DFT results

transition-state theory on ωB97M-V//r2SCAN+rVV10 run on a-Si3N4 with 4.3 NH2/nm² and 4.3 NH/nm², reaction [C2F3O2]* + Mo(CO)6 → [C2F3O2]Mo(CO)5* + CO at a full inhibitor layer of CF3COOH (bound by CF3COOH + NH2* → C2O2F3* + NH3; 3.4 per nm²), 1.16 nm² cell, gas at 10 Pa (remark: not checked against measurements; its edge-sharing tetrahedra may be unusually reactive; one patch of a glass that a learned potential made; the slab has a lower form; with estimated vibrations) finished: kB T² d ln k/dT for the reaction from the adsorbed state at 250 °C = 1.44 eV, log10[k(250 °C)/s⁻¹] for the adsorbed precursor state reacting = -1.3, log10(k_rev/s⁻¹) at 250 °C = 9.6, log10 of the reaction probability per surface collision at 250 °C = -12.1
transition-state theory on optB88-vdW//r2SCAN+rVV10 run on Ru(0001) (clean surface), reaction Ru(EtCp)2 → C14H17Ru* + H* (by C-H scission; Ru(EtCp)2 = bis(ethylcyclopentadienyl)ruthenium) at a full inhibitor layer of C6H6 (bound by C6H6 → C6H6*; 2.5 per nm²), 1.57 nm² cell, gas at 10 Pa (remark: not checked against measurements; includes a rearrangement of the surface; the inhibitors move aside, over an unknown barrier; with estimated vibrations) finished: kB T² d ln k/dT for the reaction from the adsorbed state at 250 °C = 1.30 eV, log10[k(250 °C)/s⁻¹] for the adsorbed precursor state reacting = 0.3, log10(k_rev/s⁻¹) at 250 °C = 6.9, log10 of the reaction probability per surface collision at 250 °C = -9.9
transition-state theory on ωB97M-V//r2SCAN+rVV10 run on hydroxylated monoclinic ZrO2(-111), with 4.5 bridging OH per nm², reaction O-H* + Hf(OtBu)4 → O-Hf(OtBu)3* + tBuOH (Hf(OtBu)4 = tetrakis(tert-butoxo)hafnium), 1.33 nm² cell, gas at 10 Pa (remark: r2SCAN+rVV10 missed its lab check on sticking probabilities; includes a rearrangement of the surface) finished: kB T² d ln k/dT for the reaction from the adsorbed state at 250 °C = 0.58 eV, log10[k(250 °C)/s⁻¹] for the adsorbed precursor state reacting = 7.9
transition-state theory on r2SCAN+rVV10 run on W(110) (clean surface), reaction HfCp(NMe2)3 → C11H22HfN3* + H* (by C-H scission; HfCp(NMe2)3 = (cyclopentadienyl)tris(dimethylamido)hafnium) at a full inhibitor layer of iodoethane (bound by EtI → C2H4* + I* + ½ H2; 2.7 per nm²), 1.48 nm² cell, gas at 10 Pa (remark: not checked against measurements; an unconfirmed saddle; the inhibitors move aside, over an unknown barrier; with estimated vibrations) finished: kB T² d ln k/dT for the reaction from the adsorbed state at 250 °C = 0.64 eV, log10 of the forward prefactor in s⁻¹ at 250 °C, with the adsorbed state as the initial state = 8.2, log10[k(250 °C)/s⁻¹] for the adsorbed precursor state reacting = 2.0, log10 of the reaction probability per surface collision at 250 °C = -10.8
transition-state theory on rev-vdW-DF2//r2SCAN+rVV10 run on pristine TiN(100), reaction [C4H4N]* + MoO2Cl2 → Cl* + [C4H4N]MoO2Cl* at a full inhibitor layer of pyrrole (bound by pyrrole → C4H4N* + ½ H2; 3.9 per nm²), 1.78 nm² cell, gas at 10 Pa (remark: not checked against measurements; its electronic state is in doubt; other bonds change too; with estimated vibrations) finished: kB T² d ln k/dT for the reaction from the adsorbed state at 400 °C = 0.69 eV, log10[k(400 °C)/s⁻¹] for the adsorbed precursor state reacting = 8.1, log10(k_rev/s⁻¹) at 400 °C = 9.8, log10 of forward reaction events per site per second at 400 °C, disregarding the reverse reaction = 4.1
transition-state theory on HSE06-D3(BJ)//r2SCAN+rVV10 run on model native oxide of W: a-WO3, 4.1 OH nm⁻², reaction O-H* + Hf(NMe2)4 → O-Hf(NMe2)3* + HNMe2 (Hf(NMe2)4 = tetrakis(dimethylamido)hafnium) at a full inhibitor layer of trimethoxy(propyl)silane (bound by Si(nPr)(OMe)3 + H* → SiC5H13O2* + CH4O; 2.0 per nm²), 1.46 nm² cell, gas at 10 Pa (remark: not checked against measurements; from a constrained structure, not a true saddle; its electronic state is in doubt; one patch of a glass that a learned potential made; with estimated vibrations) finished: kB T² d ln k/dT for the reaction from the adsorbed state at 250 °C = 0.81 eV, log10[k(250 °C)/s⁻¹] for the adsorbed precursor state reacting = 5.7, log10 of the reaction probability per surface collision at 250 °C = -14.0
transition-state theory on rev-vdW-DF2//r2SCAN+rVV10 run on Cu(111) (clean surface), reaction [C2H5O]* + MoO2Cl2 → Cl* + [C2H5O]MoO2Cl at a full inhibitor layer of ethanol (bound by EtOH → C2H5O* + ½ H2; 4.7 per nm²), 1.48 nm² cell, gas at 10 Pa (remark: not checked against measurements; a higher saddle may lie on the way; with estimated vibrations) finished: kB T² d ln k/dT for the reaction from the adsorbed state at 400 °C = 0.68 eV, log10[k(400 °C)/s⁻¹] for the adsorbed precursor state reacting = 8.2, log10(k_rev/s⁻¹) at 400 °C = 10.7, log10 of the reaction probability per surface collision at 400 °C = -0.1
transition-state theory on optB88-vdW//r2SCAN+rVV10 run on methyl-functionalized amorphous SiO2 (model of SiOCH) with 2.8 Si-CH3/nm² and 1.4 OH/nm², reaction O-H* + CoCp2 → O-Co(C5H5)* + CpH (CoCp2 = bis(cyclopentadienyl)cobalt), 1.45 nm² cell, gas at 10 Pa (remark: r2SCAN+rVV10 missed its lab check on sticking probabilities; a spin crossing wasn't calculated; one patch of a glass that a learned potential made; the slab may have a lower form) finished: kB T² d ln k/dT for the reaction from the adsorbed state at 250 °C = 1.07 eV, log10[k(250 °C)/s⁻¹] for the adsorbed precursor state reacting = 2.6, log10(k_rev/s⁻¹) at 250 °C = 6.1, log10 of the reaction probability per surface collision at 250 °C = -9.6
transition-state theory on optB88-vdW//r2SCAN+rVV10 run on amorphous Al2O3 with a surface F density of 7.2 nm⁻², reaction HfCl4 → HfCl3* + Cl*, 1.11 nm² cell, gas at 10 Pa (remark: r2SCAN+rVV10 missed its lab check on sticking probabilities; an unconfirmed saddle; includes a rearrangement of the surface; one patch of a glass that a learned potential made; the slab has a lower form; with estimated vibrations) finished: kB T² d ln k/dT for the reaction from the adsorbed state at 250 °C = 0.25 eV, log10[k(250 °C)/s⁻¹] for the adsorbed precursor state reacting = 10.6, log10 of forward reaction events per site per second at 250 °C, disregarding the reverse reaction = 4.1
transition-state theory on optB88-vdW//r2SCAN+rVV10 run on OH-terminated amorphous HfO2 (6.7 OH nm⁻²), reaction O-H* + Hf(MeCp)2Me(OMe) → O-Hf(MeCp)2(OMe)* + CH4 (Hf(MeCp)2Me(OMe) = methoxo(methyl)bis(methylcyclopentadienyl)hafnium) at a full inhibitor layer of acetylacetone (enol) (bound by Hacac + OH* → C5H7O2* + H2O; 3.3 per nm²), less one molecule per cell,, 1.19 nm² cell, gas at 10 Pa (remark: not checked against measurements; an unconfirmed saddle; one patch of a glass that a learned potential made; with estimated vibrations) finished: kB T² d ln k/dT for the reaction from the adsorbed state at 250 °C = 1.78 eV, log10[k(250 °C)/s⁻¹] for the adsorbed precursor state reacting = -7.1, log10(k_rev/s⁻¹) at 250 °C = -7.6, log10 of the reaction probability per surface collision at 250 °C = -16.2
transition-state theory on rev-vdW-DF2//r2SCAN+rVV10 run on Pt(111) (clean surface), reaction MoO2Cl2 → MoO2Cl* + Cl* at a full inhibitor layer of aniline (bound by aniline → aniline*; 1.8 per nm²), less one molecule per cell,, 1.67 nm² cell, gas at 10 Pa (remark: not checked against measurements; with estimated vibrations) finished: kB T² d ln k/dT for the reaction from the adsorbed state at 400 °C = 0.27 eV, log10[k(400 °C)/s⁻¹] for the adsorbed precursor state reacting = 11.2, log10(k_rev/s⁻¹) at 400 °C = 9.3, log10 of forward reaction events per site per second at 400 °C, disregarding the reverse reaction = 4.2
transition-state theory on HSE06-D3(BJ)//r2SCAN+rVV10 run on OH-terminated amorphous TiO2 (4.1 OH nm⁻²), reaction O-H* + HfCl4 → O-HfCl3* + HCl at a full inhibitor layer of (dimethylamino)trimethylsilane (bound by SiMe3(NMe2) + H* → SiC3H9* + C2H7N; 3.4 per nm²), less one molecule per cell,, 1.46 nm² cell, gas at 10 Pa (remark: not checked against measurements; one patch of a glass that a learned potential made; with estimated vibrations) finished: kB T² d ln k/dT for the reaction from the adsorbed state at 250 °C = 0.97 eV, log10[k(250 °C)/s⁻¹] for the adsorbed precursor state reacting = 3.8, log10(k_rev/s⁻¹) at 250 °C = 9.6, log10 of the reaction probability per surface collision at 250 °C = 0.0